Calculated properties

an extra Ga atom in fluorosilicate glass (SiOF) with 7% F, charge +3, Fermi level at mid-gap, mean over cells' lowest sites by PBEsol on r²SCAN geometries (remark: not checked against measurements; the glass is a bond-switching model) => incorporation energy with respect to bulk Ga 7.35 eV, solution energy with a gas-phase Ga atom as reference 4.29 eV
monoclinic HfO$_{2}$, space group P21/c, doped with magnesium (6.25% of cation sites) and containing 3.12% compensating oxygen vacancies, on a (111) polar-phase template at 0% epitaxial strain, in its own energetically favored orientation, one Hf$_{30}$Mg$_{2}$O$_{62}$ quasirandom configuration by r²SCAN+rVV10 (remark: the monoclinic phase is strongly distorted) => effective number of nearest neighbors of Mg 5.2, average bond length of Mg 2.099 Å, effective number of nearest neighbors of Hf 6.2, average bond length of Hf 2.112 Å, effective number of nearest neighbors of O 3.2, average bond length of O 2.114 Å
SiO$_{2}$ (amorphous, dried, strained and exposed Si, free OH: 1.4/nm²), surface Si atom (bonded to 3 O, and to F of the adsorbate; 1.5 Å below the adsorbate-free surface's top heavy atom) beside reacted BF3 (split into BF2 (on O) and F (on Si)), θ = 0.69 nm⁻² by r²SCAN ΔSCF on r²SCAN+rVV10 geometries (remark: its lab check passed, but had no case like this; one small patch, and a learned potential made the glass; the surface is metastable, as it has a lower form; other products may be lower) => silicon 2p3/2 ionisation energy referred to the adsorbate-free surface's vacuum level after calibration against a single measured line 109.31 eV, Si 2p3/2 CLS relative to the substrate component 0.50 eV, initial-state contribution to the Si 2p3/2 core-level shift relative to the substrate peak 0.17 eV, screening component of the substrate-referenced silicon 2p3/2 binding-energy shift 0.33 eV
amorphous InGaZnO_x (In/Ga/Zn molar ratio 4/1/1), In atom (bonded to 5 O; 2.14 Å from the defect) at an O vacancy holding one H (charge -1; as H on metal; the missing O was bonded to 2 In and 1 Ga; nearest metals In at 1.7 Å, In at 1.8 Å, In at 2.1 Å, In at 3.0 Å and In at 3.6 Å) by DFT (r2SCAN) (remark: such values missed their lab check, which had only other elements; a learned potential made the glass; it may ionize in a larger cell; metals trap two of the electrons, and in HSE06 such forms are almost never as stable as charge +1) => ¹¹⁵In C_Q -201 MHz, asymmetry parameter of the nuclear quadrupole interaction 0.76
vacuum-separated HfO$_{2}$ (-111) slab containing 6 cation layers and constructed from the monoclinic structure (space group P21/c), bare, doped with 1 Nb for Hf and 1 N for O per 44 Å² cell, dopants in the second cation layer by PBEsol on r²SCAN+rVV10 geometries (remark: not checked against measurements) => solution energy (taking up monoclinic NbON and giving off monoclinic HfO2) 0.398 eV per Nb, doping-induced change in the vacuum level difference (dopant-side surface minus opposite surface) 0.14 eV
a-Ga-Zn-O (cation ratio Ga:Zn = 1:1), Ga atom (neighbours O at 1.87, 1.91, 1.92, 2.01 and 2.06 Å; nearest metal Ga at 3.11 Å; 3.82 Å from the defect) at interstitial H (charge 0; as H on metal; nearest metals Zn at 1.8 Å, Ga at 2.6 Å, Ga at 2.7 Å, Ga at 2.8 Å and Ga at 2.9 Å) by HSE06 on r²SCAN geometries (remark: a learned potential made the glass; this form is never the stable one in HSE06) => s-like net spin within the atom's PAW radius -0.001 electrons, p-orbital spin population in the atom's PAW sphere 0.000 electrons, l = 2 spin population in the atom's PAW augmentation sphere 0.001 electrons
ScAl7N8 (Cm), Cl on N's site, an ordered alloy, on the 2a site with 4 Al neighbours at a mean 1.94 Å by DD-RSH-CAM (remark: not converged with the cell's size) => (0/−1) acceptor level above the valence band 5.81 eV, (0/−1) acceptor level below the conduction band 0.21 eV
CH2F2 adsorbed on hydroxylated monoclinic HfO2(-111), with 2.3 terminal OH and 2.3 bridging OH per nm², coverage 0.76 per nm², intact by r²SCAN+rVV10 => min. d(F–Hf), adsorbate F to surface Hf 2.37 Å, largest adsorption-induced change in C-F bond length 0.046 Å, largest adsorption-induced change in C-H bond length -0.005 Å
the reactant complex of the gas-phase reaction Hf(N(CH3)2)3Cp + Si(OH)(NH2)3 → Hf(OSi(NH2)3)(N(CH3)2)3 + CpH, singlet; second reactant: a molecular model of a silanol on nitride; surface modeled: silicon nitride by PW6B95-D3(BJ)//ωB97X-D3(BJ) (remark: not checked against measurements) => ΔH(298 K) relative to separated reactants -37.8 kJ mol⁻¹
Si(111):F with one F on every atop site, band of the Si-F stretch of F bonded to Si (one mode per cell), simulation cell of 1.2 nm² by rev-vdW-DF2 (remark: an idealized termination) => average length of the stretching bonds 1.623 Å
gaseous ZrF, name: zirconium monofluoride by ωB97M-V//ωB97X-D3(BJ) (remark: a ground state's spin is unsure) => Zr 5s character of the orbital vacated on vertical ionization 87 %, Zr 4d character of the orbital vacated on vertical ionization 8 %, contribution from outside the free atoms' occupied shells to the orbital emptied by vertical ionisation 4 %, RMS radius of the orbital vacated by vertical ionization 2.0 Å
the reaction CH3C(O)NCH* + O* → CH3C(O)NC* + OH* on Co(0001) by RPBE//rev-vdW-DF2 (remark: a lower path, on which other bonds change too, may exist) => activation energy relative to the separately adsorbed reactants 1.44 eV
BaNi2P4 (I4/mmm), r2SCAN structure by LAK => average carrier speed at the Fermi level 5.03 ×10⁵ m/s
wurtzite GaN alloyed with Gd at 16.7% of the cation sites, (0001) film with ε$_{xx}$ = ε$_{yy}$ = 0% in the film plane, one Ga$_{40}$Gd$_{8}$N$_{48}$ SQS supercell, all dipoles reversed together via the layered hexagonal structure by DFT (r2SCAN) (remark: not checked against measurements) => polarization reversal barrier 450.1 meV per formula unit, total energy change on polarization reversal with the dopant configuration frozen 4.3 meV per formula unit
rhodium aluminide (Pm-3m), Al_Rh-V_Rh pair by DFT-PBEsol (remark: not checked against measurements) => E$_{b}$ (isolated defects minus complex) for Rh vacancy and Al on Rh's site 0.16 eV
ordered Hf$_{0.5}$Zr$_{0.5}$O$_{2}$ (Pc), substitutional Au on the Hf site, polar orthorhombic phase, Hf and Zr in alternate (001) planes, charge -3, atom: O with 2 Zr at 2.05 to 2.17 Å and 1 Hf at 2.07 Å, 2.4 Å from the defect by PBEsol ΔSCF on r²SCAN geometries (remark: such values missed their lab check) => ΔE$_{B}$(O 1s) relative to the same site in the perfect lattice -1.11 eV, O 1s binding energy minus its site-averaged value in the defect-free lattice -0.88 eV